Formula	Space group	Functional	Remark	E_form [eV per atom]
orthorhombic HfZrNi4Si4	Cmmm, No. 65	MACE-MPA-0 (machine-learned potential)	-	-0.8
orthorhombic Ag2HgGeSe2Te2	Ama2, No. 40	PBEsol	doubtful: it relaxed to a cell whose proportions differ from the given one's by over 8%	0.0
AuGa	P21/m	BLYP	doubtful: it includes the strain energy of another functional's geometry	-0.1
hexagonal Zn3PdGa3Sn2	P-62m, No. 189	PBEsol	-	-0.1
La4InTe2S	I4/mmm	HSE06	doubtful: it includes the strain energy of another functional's geometry	-1.6
tetragonal zinc tin trioxide (ZnSnO3)	P4/mbm, No. 127	r²SCAN	-	-1.4
cubic YFeNi4	F-43m, No. 216	r2SCAN+rVV10	doubtful: it includes the strain energy of another functional's geometry	-0.2
tetragonal Rb3OsS4	I4/mmm, No. 139	HSE06	doubtful: it includes the strain energy of another functional's geometry	-0.5
rhombohedral Mg3S2Se	R3m, No. 160	PBEsol	-	-1.3
Hf2TaS5Te	Cm	MACE-MPA-0 (machine-learned potential)	doubtful: it includes the strain energy of another functional's geometry	-1.3
monoclinic In2SnBr2I4	C2/m, No. 12	PBEsol	-	-0.6
hexagonal ordered In0.25Al0.75Se	P63mc, No. 186	rev-vdW-DF2	-	-0.7